First-principles data

Formula, System, Theory, Remark, Result
parallel bilayer of HfSe2 on GaSe midway between AbbA BcA and AbbA CaB stacking, "stacking order: bottom → top, anions: uppercase, in-plane lattices: strained to match", HSE06-D3(BJ) on r2SCAN+rVV10 geometries, "not checked against measurements; sensitive to the layer spacing, which this method didn't relax", ΔE relative to the AbbA BcA configuration 29.22 meV per unit cell
parallel-stacked SnS2 (top)/GaSe (bottom) bilayer in the AbbA CaB configuration, "stacking order: bottom → top, anions: uppercase, in-plane lattices: strained to match", optB86b-vdW, not checked against measurements; sensitive to the choice of valence shells, ΔE relative to the AbbA BcA configuration 7.05 meV per unit cell; d_int (distance between the layers' facing atomic planes) 3.093 Å
parallel bilayer of CdBr2 on InSe with its upper layer shifted 5/6 of the cell's long diagonal from AbbA AbC stacking, "sites lettered from the bottom, anions in capitals, strained to a common lattice, AbbA BcA is at 1/3", r2SCAN+rVV10, not checked against measurements, ΔE relative to the AbbA BcA configuration 45.70 meV per unit cell; d_int (distance between the layers' facing atomic planes) 3.590 Å; electrostatic potential of the top vacuum region relative to the bottom one 37.2 mV
parallel-stacked PtS2 (top)/GaS (bottom) bilayer in the AbbA CaB configuration, "stacking order: bottom → top, anions: uppercase, in-plane lattices: strained to match", optB86b-vdW, not checked against measurements; sensitive to the choice of valence shells, ΔE relative to the AbbA BcA configuration 3.56 meV per unit cell; d_int (distance between the layers' facing atomic planes) 3.006 Å
a parallel bilayer of CdI2-type PbCl2 on InSe in AbbA CaB stacking, "sites lettered from the bottom, anions in capitals, strained to a common lattice", LDA, not checked against measurements, ΔE relative to the AbbA BcA configuration -10.42 meV per unit cell; d_int (distance between the layers' facing atomic planes) 2.733 Å; electrostatic potential of the top vacuum region relative to the bottom one 33.2 mV; interlayer shear mode (SM) frequency for rigid layers 16.8 cm^-1; wavenumber of the rigid-layer breathing mode 25.5 cm^-1
parallel bilayer of SnSe2 on GaSe midway between AbbA BcA and AbbA CaB stacking, "stacking order: bottom → top, anions: uppercase, in-plane lattices: strained to match", HSE06-D3(BJ) on r2SCAN+rVV10 geometries, "not checked against measurements; sensitive to the layer spacing, which this method didn't relax", ΔE relative to the AbbA BcA configuration 24.88 meV per unit cell
parallel-stacked HfS2 (top)/GaS (bottom) bilayer in the AbbA CaB configuration, "stacking order: bottom → top, anions: uppercase, in-plane lattices: strained to match", HSE06-D3(BJ) on r2SCAN+rVV10 geometries, "not checked against measurements; sensitive to the layer spacing, which this method didn't relax", ΔE relative to the AbbA BcA configuration 12.51 meV per unit cell
parallel bilayer of PtSe2 on GaSe midway between AbbA BcA and AbbA CaB stacking, "stacking order: bottom → top, anions: uppercase, in-plane lattices: strained to match", rev-vdW-DF2, not checked against measurements; sensitive to the choice of valence shells, ΔE relative to the AbbA BcA configuration 18.02 meV per unit cell; d_int (distance between the layers' facing atomic planes) 3.188 Å